Calculated properties

1. orthorhombic Cs2CdTe2 (Ibam, No. 72): HSE06 hybrid DFT calculated bandgap energy 2.74 eV
2. orthorhombic HoFe4Ge2 (Pnnm, No. 58): GGA-PBE volumetric mass density 8.76 g cm⁻³, formation energy with respect to competing phases 1 meV/atom, N(E_F) 0.77 per eV per atom
3. orthorhombic Cs2AgBr4 (Cmmm, No. 65), non-spin-polarized: HSEsol calculated bandgap energy 0.27 eV
4. tetragonal NaRu2As2 (I4/mmm, No. 139): r2SCAN meta-GGA B_0 80 GPa